{"compound": "chalcopyrite zinc germanium nitride", "method": "DFT (r2SCAN)", "E_form [eV per atom]": -0.33}